Simulation summary

Calculations on gaseous CF3C(O)OCO with ωB97M-V//ωB97X-D3(BJ) (remark: not checked against measurements) yield an adiabatic electron affinity (the anion is in loosely held pieces) of 4.23 eV.
Calculations on one adsorbed nickel atom on the (110) surface of Ni with transition-state theory on r²SCAN+rVV10 with RPBE's prefactor (remark: this method missed its lab check on barriers) yield a rate per path of hopping in the second easiest direction (25 °C) of 1.3e-10 s⁻¹, a rate per path of hopping in the second easiest direction (100 °C) of 4.1e-06 s⁻¹, a rate per path of hopping in the second easiest direction (250 °C) of 0.52 s⁻¹ and a rate per path of hopping in the second easiest direction (400 °C) of 360 s⁻¹.